We ran r2SCAN on Mg$_{6}$TiO$_{8}$ (magnesium titanium oxide) in Fm$\bar{3}$m, No. 225 and found that its formation energy is -3.03 eV per atom.